DD-r2SCAN + one-dimensional multiphonon theory with HSE06 coupling run on diamond cubic silicon [Fd-3m], As_Si–Sb_Si complex, total magnetization (μB): 1 for q = +1, 0 for q = 0 (remark: it has rearranged away from the named sites; the pair isn't bound at some charges; one vibration describes it poorly; from an extrapolated curve; such values missed their lab check badly, and real capture can be far faster) finished: direct multiphonon capture cross-section at 300 K (hole capture at charge 0) = 5.5e-15 cm²
HSE06 + one-dimensional multiphonon theory run on monoclinic HfO2 [P21/c], Ba on Hf's site next to Ta on Hf's site, net spin 0 μB at charge -1 and 1 μB at charge -2 (remark: such values missed their lab check badly, and real capture can be far faster) finished: direct multiphonon capture cross-section at 300 K (electron capture at charge -1) = 2.5e-16 cm², direct multiphonon capture cross-section at 150 K (electron capture at charge -1) = 7.1e-17 cm², direct multiphonon capture cross-section at 450 K (electron capture at charge -1) = 4.1e-16 cm², direct multiphonon capture coefficient at 300 K (electron capture at charge -1) = 2.4e-09 cm³/s, activation energy of the capture cross-section near 300 K (electron capture at charge -1) = 0.04 eV
r2SCAN + one-dimensional multiphonon theory with HSE06 coupling run on hexagonal lanthanum oxide, vanadium at the La position, total magnetization (μB): 2 for q = 0, 3 for q = -1 (remark: one vibration describes it poorly; from an extrapolated curve; other routes probably dominate; such values missed their lab check badly, and real capture can be far faster) finished: direct multiphonon capture cross-section at 300 K (electron capture at charge 0) = 7.9e-20 cm²
HISS + one-dimensional multiphonon theory with HSE06 coupling run on baddeleyite (zirconia), Ta_Zr, total magnetization (μB): 0 for q = +1, 1 for q = 0 (remark: from an extrapolated curve; near or past the s-wave limit, so it only shows fast capture; such values missed their lab check badly, and real capture can be far faster) finished: direct multiphonon capture cross-section at 300 K (electron capture at charge +1) = 4.4e-13 cm²
HSE06 + one-dimensional multiphonon theory run on α-alumina, Pt_i, total magnetization (μB): 0 for q = +2, 1 for q = +1 (remark: other routes probably dominate; such values missed their lab check badly, and real capture can be far faster) finished: direct multiphonon capture cross-section at 300 K (electron capture at charge +2) = 2.9e-23 cm², direct multiphonon capture cross-section at 150 K (electron capture at charge +2) = 8.1e-24 cm², direct multiphonon capture cross-section at 450 K (electron capture at charge +2) = 1.4e-22 cm², direct multiphonon capture coefficient at 300 K (electron capture at charge +2) = 5.4e-16 cm³/s, activation energy of the capture cross-section near 300 K (electron capture at charge +2) = 0.08 eV, direct multiphonon capture cross-section at 300 K (hole capture at charge +1) = 1.1e-24 cm²
HSE06 + one-dimensional multiphonon theory run on 4H-silicon carbide, pair made of Sc at the Si position and vanadium at the Si position, both defects at cubic (k) sites of the Si sublattice, net magnetic moment 0 μB at q = 0 and 1 μB at q = -1, not the lowest-energy form but a metastable one at q = 0 (remark: other routes probably dominate; such values missed their lab check badly, and real capture can be far faster) finished: direct multiphonon capture cross-section at 300 K (electron capture at charge 0) = 1.1e-20 cm², direct multiphonon capture cross-section at 150 K (electron capture at charge 0) = 1.2e-20 cm², direct multiphonon capture cross-section at 450 K (electron capture at charge 0) = 1.8e-20 cm², direct multiphonon capture coefficient at 300 K (electron capture at charge 0) = 2.2e-13 cm³/s, activation energy of the capture cross-section near 300 K (electron capture at charge 0) = 0.02 eV, direct multiphonon capture cross-section at 300 K (hole capture at charge -1) = 1e-20 cm²